Calculated properties

* monoclinic Ag2 Ge1 Hg1 S1 Se3 (Cm, No. 8): AM05 average volume per atom 25.3 Å3/atom
* monoclinic N1 P1 Sr3 (Cm, No. 8): GGA-PBEsol average volume per atom 26.7 Å3/atom
* VIrRh (P63/mmc): HSE elastic stiffness constant C33 586.5 GPa, elastic stiffness constant C44 124.8 GPa, Voigt-Reuss-Hill Poisson ratio ν_VRH 0.298, longitudinal wave velocity of the polycrystalline aggregate 5.961 km s⁻¹, S-wave velocity of the polycrystalline material 3.199 km s⁻¹, θD^el 447.1 K
* orthorhombic Bi1 I1 Zn1 (Cmcm, No. 63), -0.8% uniaxial strain parallel to [001]: rVV10 average volume per atom 36.9 Å3/atom
* tetragonal Ag1 Au1 Pt2 Zr8 (I4/mmm, No. 139), -2.4% biaxial (100) strain at constant perpendicular cell length: MACE-MPA-0 (machine-learned potential) strain energy 24.48 meV per atom, ⟨σ∥⟩ (tension positive) -8.780 GPa
* Al2TaAsO8 (Cmmm): N12 (remark: doubtful) average electronic part of the relative permittivity 4.391, zero-frequency electronic refractive index (directional average) 2.095
* tetragonal Mn2 V1 (I4/mmm, No. 139): revTPSS formation energy from the elements -0.11 eV per atom
* orthorhombic ordered Ga0.5Al0.5N (Pmmn, No. 59), (100) plane strained biaxially by -2%: r²SCAN average volume per atom 8.5 Å3/atom
* AgCu2Al4 (Cmmm): GGA-PBEsol bulk modulus B0 107 GPa
* monoclinic Bi1 In2 Sb1 Se4 (P2/m, No. 10), (001) plane strained biaxially by +1.6%: vdW-DF2 wavenumber of the lowest-lying optical phonon at the Brillouin zone centre (negative if imaginary) -58.17 cm^-1
* SrLaAu2P2 (P-3m1): r²SCAN formation energy from the elements -1.10 eV per atom
* monoclinic Ga1 In3 P2 Sb2 (C2, No. 5): PET-OMat-S (machine-learned potential) average volume per atom 29.4 Å3/atom